compound	space group	system	theory	ionization potential [eV]
cubic inverse perovskite Ca3SiO(210) surface	-	outermost layer half a plane of CaSi, subsurface Ca2O, from the bulk band edges	DFT-HSE06	2.81
BaZn(BO3)F	P-6	(11-22) surface, ending in O over BaZnBF, from the bulk band edges	DFT-r2SCAN	6.13